Computed values

[DFT (r2SCAN)] low-density a-InGaZnO4 (ρ = 4.75 g/cm³), Zn atom (bonded to 4 O; 3.91 Å from the defect) at an O vacancy (charge 0; the missing O was bonded to 1 In and 2 Ga; nearest metals Ga at 1.5 Å, In at 1.9 Å, Ga at 2.7 Å, Zn at 3.2 Å and Zn at 3.3 Å) (remark: not checked against measurements; a learned potential made the glass; with the core hole its sign may differ): initial-state Zn 1s binding-energy shift (relative to its element's mean in the defect-free film) = 0.04 eV, initial-state Zn 1s binding-energy shift (relative to the same atom without the defect) = -0.09 eV